Computed values

Compound, System, Method, Remark, Result
bare Ru(0001) surface, "reaction Hf(NMe2)4 → Hf(NMe2)3* + NMe2* (Hf(NMe2)4 = tetrakis(dimethylamido)hafnium) at a full inhibitor layer of 1-octanethiol (bound by OctSH → C8H17S* + ½ H2; 5.7 per nm²), less one molecule per cell,, 10 Pa gas pressure, 1.57 nm² cell", transition-state theory on optB88-vdW//r²SCAN+rVV10, "not checked against measurements; from a constrained structure, not a true saddle; the inhibitors move aside, over an unknown barrier; the reference layer relaxed to a lower form; with estimated vibrations", log10 of the rate constant from the adsorbed state in s⁻¹ at 250 °C -45.0
bare W(110) surface, "reaction Mo(NMe2)4 → C8H23MoN4* + H* (by C-H scission; Mo(NMe2)4 = tetrakis(dimethylamido)molybdenum) at a full inhibitor layer of aniline (bound by aniline → C6H6N* + ½ H2; 2.7 per nm²), less one molecule per cell,, 1.48 nm² surface unit cell", optB88-vdW//r²SCAN+rVV10, not checked against measurements; an unconfirmed saddle, "apparent barrier (transition state vs. separated reactants) -0.35 eV; ΔE‡ shift of the TS level by the inhibitor (inhibited − uninhibited, best site on each) 3.30 eV"
α-cristobalite SiO2(101) slab terminated by single silanols at a coverage of 4.9 nm⁻², "reaction O-H* + HfCp(NMe2)3 → O-Hf(C5H5)(NMe2)2* + HNMe2 (HfCp(NMe2)3 = (cyclopentadienyl)tris(dimethylamido)hafnium), 10 Pa gas pressure, 1.63 nm² cell", transition-state theory on optB88-vdW//r²SCAN+rVV10, r2SCAN+rVV10 missed its lab check on sticking probabilities; a lower path may exist, "log₁₀ of the net reaction rate per surface site (s⁻¹) at 150 °C, side reactions ignored 4.1; log₁₀ of the net reaction rate per surface site (s⁻¹) at 250 °C, side reactions ignored 4.1; log₁₀ of the net reaction rate per surface site (s⁻¹) at 350 °C, side reactions ignored 4.0; log₁₀ of the net reaction rate per surface site (s⁻¹) at 450 °C, side reactions ignored 4.0"
bare Cu(100) surface, "tricarbonyl(trimethylenemethane)ruthenium adsorbed on a full inhibitor layer of aniline (bound by aniline → C6H6N* + ½ H2; 3.9 per nm²), less one molecule per cell,, 1.01 nm² surface unit cell", r²SCAN+rVV10, not checked against measurements, "molecular adsorption energy, E(surface + molecule) − E(surface) − E(molecule) -0.66 eV"
bare Mo(110) surface, "reaction AlCl3 → AlCl* + Cl* + Cl* (in which further bonds part too), 10 Pa gas pressure, 1.12 nm² cell", transition-state theory on r²SCAN+rVV10, this method missed its lab check on sticking probabilities; other bonds change too; the saddle may be that of another motion; with estimated vibrations, "log₁₀ of the net reaction rate per surface site (s⁻¹) at 150 °C, side reactions ignored 4.3; log₁₀ of the net reaction rate per surface site (s⁻¹) at 250 °C, side reactions ignored 4.3; log₁₀ of the net reaction rate per surface site (s⁻¹) at 350 °C, side reactions ignored 4.3; log₁₀ of the net reaction rate per surface site (s⁻¹) at 450 °C, side reactions ignored 4.2"
amorphous HfO2 with 6.7 OH per nm², "reaction O-H* + Y(MeCp)3 → O-Y(MeCp)2* + MeCpH (Y(MeCp)3 = tris(methylcyclopentadienyl)yttrium), 1.19 nm² cell, gas at 10 Pa", transition-state theory on r²SCAN+rVV10, this method missed its lab check on sticking probabilities; a lower path may exist; one patch of a glass that a learned potential made, log10 of the back-reaction rate constant in s⁻¹ at 250 °C 10.3; decadic logarithm of the reaction probability per incident molecule at 250 °C 0.0
bare TiN(100), "reaction Mo(CO)6 → Mo(CO)5* + CO* at a full inhibitor layer of methanesulfonic acid (bound by MeSO3H → CH3SO3* + ½ H2; 5.6 per nm²), less one molecule per cell,, 1.78 nm² cell, gas at 10 Pa", transition-state theory on r²SCAN+rVV10, "not checked against measurements; a surface atom is drawn up, over an unknown barrier; from a constrained structure, not a true saddle; its electronic state is in doubt; with estimated vibrations", "log10 of the forward prefactor in s⁻¹ at 250 °C, with the adsorbed state as the initial state 10.6; log10 of the rate constant from the adsorbed state in s⁻¹ at 250 °C -28.2"
"Si0.5Ge0.5(100) with OH on each dimer's Si and H on its Ge, on alternate sides of the row", "inhibitor layer of (dimethylamino)trimethylsilane (bound by SiMe3(NMe2) + H* → SiC3H9* + C2H7N), lateral cell area 1.22 nm², 0.8 molecules per square nanometre", r²SCAN+rVV10, -, "mean Si–O bond distance between adsorbate and surface 1.64 angstrom; mean Bader charge of the largest adsorbed fragment of a molecule 0.85 e; supercell dipole moment change from the uninhibited surface, positive when the positive end points to the vacuum 0.03 e Å"
bare Ir(111) surface, "reaction Hf(NMe2)4 → Hf(NMe2)3* + NMe2* (Hf(NMe2)4 = tetrakis(dimethylamido)hafnium), 1.02 nm² surface unit cell", optB88-vdW//r²SCAN+rVV10, r2SCAN+rVV10 missed its lab check on barriers; crowded by its periodic images; the saddle may be that of another motion, activation barrier from the adsorbed state 0.79 eV; apparent barrier (transition state vs. separated reactants) -2.72 eV